DFT results

gas-phase DI channel e⁻ + GeCl₂ → 2e⁻ + GeCl⁺ + Cl by CCSD(T)//ωB97X-D3(BJ) (remark: not checked against measurements) → thermochemical threshold energy at 0 K 11.40 eV
dissociative (e,2e) reaction of gas-phase SnOI leading to neutral SnI and the O⁺ ion by r2SCAN-D4//ωB97X-D3(BJ) (remark: not checked against measurements) → thermochemical threshold energy at 0 K 17.24 eV